crystal  symmetry  case  functional  remark  result
triclinic Ca<sub>3</sub>HgZn<sub>2</sub>Al<sub>10</sub>Te<sub>20</sub>  P1, No. 1  -  r2SCAN  -  E<sub>f</sub> -0.75 eV per atom
orthorhombic La<sub>2</sub>Rh<sub>4</sub>Pb<sub>3</sub>  Cmce, No. 64  -  r2SCAN+rVV10  -  mass density 11.30 g/cm³; energy relative to competing phases 7 meV per atom; atomisation energy per atom 5.14 eV per atom; D(E<sub>F</sub>) 0.58 per eV per atom
orthorhombic Ga<sub>4</sub>Sb<sub>2</sub>O<sub>9</sub>  Pbam, No. 55  -  HSE06  -  E<sub>f</sub> -1.73 eV per atom
orthorhombic strontium thioindate  Fddd, No. 70  -  HSE06  -  computed direct gap E<sub>g</sub>^dir 3.22 eV; computed band gap with SOC 3.19 eV
orthorhombic K<sub>2</sub>AgNbS<sub>4</sub>  Fddd, No. 70  -  r2SCAN+rVV10  -  net spin moment 0.00 μB per atom
tetragonal ordered MgSe<sub>0.5</sub>S<sub>0.5</sub>  P4/mmm, No. 123  -  r2SCAN  -  mass density 3.49 g/cm³; energy relative to competing phases 21 meV per atom; atomisation energy per atom 3.78 eV per atom
majindeite (Mg<sub>2</sub>Mo<sub>3</sub>O<sub>8</sub>)  -  -  the study of doping limits (r2SCAN, against HSE06's band edges)  -  p-type dopability limit above the valence band edge 0.49 eV; n-type doping limit (E<sub>CBM</sub> − E<sub>F</sub>) -0.36 eV
Hf26Ta4Mo2C19N13  P4/mmm  -  r2SCAN  -  mean atomic volume 11.8 A^3/atom
aluminate sodalite Sr<sub>4</sub>Al<sub>6</sub>O<sub>12</sub>S  -  -  r2SCAN+rVV10  -  net spin moment 0.00 μB per atom
Ni15CuSb4  P4/mmm  -  r2SCAN  the magnetic order is undecided  net spin moment 0.06 μB per atom
TaPt5Be  P4/mmm  neutral Pt vacancy, Pt-rich  r2SCAN  -  defect formation enthalpy ΔH<sub>f</sub> 1.32 eV
monoclinic Ag<sub>2</sub>Au<sub>4</sub>Ga<sub>3</sub>Al<sub>3</sub>O<sub>12</sub>  Pc, No. 7  -  HSE06  -  computed VBM–CBM gap 2.37 eV
La3Si  Cmcm  -  r2SCAN  -  mass density 5.82 g/cm³; energy relative to competing phases 89 meV per atom; atomisation energy per atom 4.48 eV per atom; D(E<sub>F</sub>) 0.94 per eV per atom
tetragonal BaSr<sub>2</sub>BiI<sub>3</sub>  P4/mmm, No. 123  -  HSE06  -  computed direct gap E<sub>g</sub>^dir 1.39 eV; computed band gap with SOC 1.02 eV; mass density 4.65 g/cm³; energy relative to competing phases 18 meV per atom
tetragonal iridium(IV) oxide  P4<sub>2</sub>/mnm, No. 136  -  r2SCAN  -  bulk modulus B<sub>0</sub> 299 GPa
orthorhombic MgNbWO<sub>6</sub>  P2<sub>1</sub>2<sub>1</sub>2, No. 18  -  r2SCAN+U  -  computed VBM–CBM gap 1.74 eV
Ti5Ge4  P41212  -  r2SCAN  -  E<sub>f</sub> -0.73 eV per atom
triclinic Ba<sub>7</sub>PdIr<sub>8</sub>F<sub>48</sub>  P1, No. 1  -  r2SCAN  with spin-orbit coupling  energy relative to competing phases 32 meV per atom
Y3Pd2  P4/mbm  -  r2SCAN  -  bulk modulus B<sub>0</sub> 77 GPa
orthorhombic NaCrTiO<sub>4</sub>  Pnma, No. 62  -  r2SCAN  -  maximum on-site magnetic moment 2.36 μ_B; magnetization 0.00 T; FM stabilisation energy against the most favourable competing order -8.2 meV per magnetic atom
tetragonal Rb<sub>2</sub>PdGeO<sub>4</sub>  P4<sub>2</sub>/m, No. 84  (0 0 1)-oriented surface  r2SCAN  perhaps lowered by a distortion  γ<sub>surf</sub> 0.88 J/m²
triclinic Mn<sub>11</sub>NiP<sub>23</sub>N  P1, No. 1  -  r2SCAN  -  mean atomic volume 13.5 A^3/atom
Ta4H3  I-43d  -  r2SCAN+rVV10  -  bulk modulus B<sub>0</sub> 221 GPa
orthorhombic BaIrTe<sub>3</sub>  Pnma, No. 62  (1 0 1)-oriented surface  r2SCAN  -  γ<sub>surf</sub> 0.49 J/m²